First-principles data

- a single P adatom on Mo(110): r2SCAN+rVV10 shortest adatom–Mo bond length at the saddle point of the hop with the lowest activation energy 2.34 Å, Δz from the clean surface's topmost atom, at the saddle point of the hop with the lowest activation energy 1.85 Å, Bader charge at the transition state for the most favourable hop -0.71 e, abs(μ_spin) on the adatom (Hirshfeld, easiest-hop saddle) 0.00 Bohr magnetons